Simulation summary

Q: What does r²SCAN give for B for Si in plane 5 (site 2, with 4 Si as neighbours) at a contact of amorphous Ti0.33Si0.67 on Si, sample 4?
A: The volume change on adding the dopant is -9.81 Å^3, the post-dopant-removal residual energy is 0.0017 eV and the magnitude of the residual volume change ΔV$_{res}$ after dopant removal is 0.084 Å^3.